DFT results

| formula | space group | system | method | remark | result |
|---|---|---|---|---|---|
| gallium aluminum phosphide GaAlP2 | P3m1, no. 156 | uniaxial strain ε = +1.5% along [11-20] | DFT-PBE | - | lowest ω_opt(Γ) (< 0 if imaginary) 68.84 cm⁻¹; ⟨ε_∞⟩ 9.299; long-wavelength refractive index n_∞ averaged over polarisation directions 3.050 |
| Sc2InGaY2N6 | C2 | - | PET-MAD-S 1.6+D3(BJ) (machine-learned potential) | - | lowest ω_opt(Γ) (< 0 if imaginary) 89.54 cm⁻¹ |
| TaCo2 | Fd-3m | - | DFT-r2SCAN | doubtful | lowest ω_opt(Γ) (< 0 if imaginary) 124.4 cm⁻¹ |
| hafnium tungsten nitride HfWN2 | P-6, no. 174 | - | DFT-PBEsol | - | lowest ω_opt(Γ) (< 0 if imaginary) 140.4 cm⁻¹ |
| molybdenum tin silicide MoSnSi | P3_212, no. 153 | under biaxial strain of -3% in the (0001) plane | MACE-MPA-0 (machine-learned potential) | - | lowest ω_opt(Γ) (< 0 if imaginary) 72.73 cm⁻¹ |
| In4SeS3 | Pm, no. 6 | - | PET-MAD-S 1.6 (machine-learned potential) | doubtful: it relaxed to a cell whose proportions differ from the given one's by over 8% | lowest ω_opt(Γ) (< 0 if imaginary) 39.04 cm⁻¹ |
| CSi5N8 | F-43m, no. 216 | - | PET-OMAD-S (machine-learned potential) | - | lowest ω_opt(Γ) (< 0 if imaginary) 262.4 cm⁻¹ |
| BaAl2 intermetallic | Fd-3m, no. 227 | - | DFT-r2SCAN | - | lowest ω_opt(Γ) (< 0 if imaginary) 97.84 cm⁻¹ |
| WGeSi | C2/m, no. 12 | - | MACE-MPA-0 (machine-learned potential) | - | lowest ω_opt(Γ) (< 0 if imaginary) 120.9 cm⁻¹ |
| cobalt aluminide (CoAl) | P2_13, no. 198 | - | MACE-MPA-0 (machine-learned potential) | - | lowest ω_opt(Γ) (< 0 if imaginary) 134.1 cm⁻¹ |
| MgCdGe2O4 | Pm | - | DFT-PBE | - | lowest ω_opt(Γ) (< 0 if imaginary) 43.09 cm⁻¹; ⟨ε_∞⟩ 4.181; long-wavelength refractive index n_∞ averaged over polarisation directions 2.045 |
| MgGeN2 | R3m | +0.75% biaxial strain in the (0001) plane | PET-OMat-S (machine-learned potential) | - | lowest ω_opt(Γ) (< 0 if imaginary) 154.2 cm⁻¹ |